Computed values

r2SCAN run on MgCd7Te8 in Cm, As substituting for Te (site 3 of 8), 1 in 24 finished: substitution energy E_sub = 1.65 eV